DFT results

Calculations on amorphous-phase Zn2SiO4 with HSE06 on r2SCAN+rVV10 cells (remark: a learned potential made the glass) yield a calculated gap with tail states of 4.15 eV.